First-principles data

## Si occupying one C site near the interface between (1$\bar{1}$00)-oriented 4H-SiC and its SiO$_2$ overlayer, 4-fold Si-coordinated site in 4H-SiC, 0.7 Å away from interface 1
HSE06 results
remark: one site in one model; includes a wider rearrangement of the stack; this method missed its lab check
(+2/+1) charge transition level above the VBM of 4H-SiC: 0.65 eV
ε(+2/+1) relative to the conduction band minimum of 4H-SiC, measured downward: 2.49 eV
+2/+1 CTL referenced to the VBM of amorphous SiO$_2$: 2.80 eV
E$_C$ − E$_t$ (+2/+1, a-SiO$_2$): 4.68 eV